Simulation summary

Sc₃Se(100) (Cmcm), terminated by Sc₃Se over Sc₃Se
functional: r2SCAN
work function: 3.11 eV